DFT results

DFT-r2SCAN gives ZrSiC$_2$ (P3m1) a lattice constant a of 3.380 Å and a unit cell dimension c of 5.402 Å.